Q: What does r2SCAN+rVV10 give for a surface O atom (bonded to 3 Hf, and to C of the adsorbate; 1.0 Å below the adsorbate-free surface's top heavy atom) beside intact adsorbed COS on hydroxylated m-HfO2(-111) with terminal and bridging OH coverages of 2.3 and 2.3 nm⁻² (adsorbate coverage of 0.76 per nm²) (remark: at best metastable, as a reacted form is lower)?
A: The O-Hf bond length (min) is 2.16 angstrom, the length of the longest oxygen–hafnium bond is 2.39 angstrom and the O–C bond length to the adsorbate is 1.37 angstrom.